Simulation summary

Calculations on Sn₂Te₃ (space group #166) with r2SCAN+rVV10 yield a spin polarization P of the electric current (P < 0 for minority spin) of 0.00 %, an rms electron velocity at the Fermi level of 6.41 10⁵ m/s, a smallest unscreened plasma frequency for any polarisation direction of 3.67 eV, a resistivity × mean free path (ρλ) of 22.5 10⁻¹⁶ Ω m², a product of bulk resistivity and mean free path along the most favourable axis of 22.4 10⁻¹⁶ Ω m² and a resistivity scaling figure of merit ρ_0 × λ (worst axis) of 22.5 10⁻¹⁶ Ω m².
Calculations on Bi₂CdMnO₆ (space group #146) with r2SCAN+U yield an atomic volume of 13.2 A^3/atom.